DFT results

BaGaTeO6 (space group P-31c, trigonal); r2SCAN meta-GGA; Ga quadrupolar coupling constant CQ (absolute value) 5.47 MHz; highest Ga NQR frequency 2.74 MHz; EFG tensor eigenvalue Vzz for Te 1.46 ×10²¹ V/m²; EFG asymmetry parameter η at the Te site 0.00; EFG tensor eigenvalue Vzz for O -8.62 ×10²¹ V/m²; EFG asymmetry parameter η at the O site 0.80
C22H12F8N6NiO2 (space group P-1); r2SCAN+rVV10; O quadrupolar coupling constant CQ (absolute value) 9.44 MHz; highest O NQR frequency 2.83 MHz
Rb3TiOF5 (space group I4mm, tetragonal); r2SCAN meta-GGA; O quadrupolar coupling constant CQ (absolute value) 1.95 MHz; highest O NQR frequency 0.585 MHz
LaPd intermetallic (space group Pnma, orthorhombic); r2SCAN meta-GGA; Pd quadrupolar coupling constant CQ (absolute value) 97.9 MHz; highest Pd NQR frequency 28.0 MHz
Ca2Ni3CuSn4 intermetallic (space group P-4m2, tetragonal); r2SCAN meta-GGA; Cu quadrupolar coupling constant CQ (absolute value) 6.07 MHz; highest Cu NQR frequency 3.04 MHz
La2MgNi2 intermetallic (space group Immm, orthorhombic); r2SCAN meta-GGA; Mg quadrupolar coupling constant CQ (absolute value) 9.89 MHz; highest Mg NQR frequency 2.95 MHz; EFG tensor eigenvalue Vzz for Ni 3.89 ×10²¹ V/m²; EFG asymmetry parameter η at the Ni site 0.00; Ni quadrupolar coupling constant CQ (absolute value) 15.2 MHz; highest Ni NQR frequency 7.61 MHz
Sr2BiSbSe5 (space group Cmc21, orthorhombic); r2SCAN+rVV10; Sb quadrupolar coupling constant CQ (absolute value) 99.6 MHz; highest Sb NQR frequency 29.8 MHz
Pd8GaBi2 intermetallic (space group C2/m, monoclinic); r2SCAN meta-GGA; Bi quadrupolar coupling constant CQ (absolute value) 140 MHz; highest Bi NQR frequency 23.0 MHz
calcium zinc fluoride CaZnF4 (space group P21/c, monoclinic); r2SCAN meta-GGA; Zn quadrupolar coupling constant CQ (absolute value) 16.4 MHz; highest Zn NQR frequency 4.39 MHz
CsMnICl6 (space group C2, monoclinic); r2SCAN+U+rVV10; Mn quadrupolar coupling constant CQ (absolute value) 21.1 MHz; highest Mn NQR frequency 6.32 MHz; EFG tensor eigenvalue Vzz for I -133 ×10²¹ V/m²; EFG asymmetry parameter η at the I site 0.97; I quadrupolar coupling constant CQ (absolute value) 2213 MHz; highest I NQR frequency 588 MHz
Sc4BBr3Cl2 (space group C2/m, monoclinic); r2SCAN meta-GGA; Cl quadrupolar coupling constant CQ (absolute value) 1.70 MHz; highest Cl NQR frequency 0.870 MHz
CsCoAmSe3 (space group Cmcm); r2SCAN+rVV10; Co quadrupolar coupling constant CQ (absolute value) 24.6 MHz; highest Co NQR frequency 4.90 MHz
Hf2Ru5B2Sb (space group P4/mbm, tetragonal); r2SCAN meta-GGA; B quadrupolar coupling constant CQ (absolute value) 0.151 MHz; highest B NQR frequency 0.086 MHz; EFG tensor eigenvalue Vzz for Sb 14.8 ×10²¹ V/m²; EFG asymmetry parameter η at the Sb site 0.00; Sb quadrupolar coupling constant CQ (absolute value) 194 MHz; highest Sb NQR frequency 58.2 MHz
calcium ruthenium boride CaRu2B6 (space group Immm, orthorhombic); r2SCAN meta-GGA; Ru quadrupolar coupling constant CQ (absolute value) 72.6 MHz; highest Ru NQR frequency 19.4 MHz
KTlH2Cl4 (space group I422, tetragonal); r2SCAN meta-GGA; Cl quadrupolar coupling constant CQ (absolute value) 23.3 MHz; highest Cl NQR frequency 11.7 MHz
Sc2Co2Zn15 intermetallic (space group R-3m, rhombohedral); r2SCAN meta-GGA; Co quadrupolar coupling constant CQ (absolute value) 12.9 MHz; highest Co NQR frequency 2.73 MHz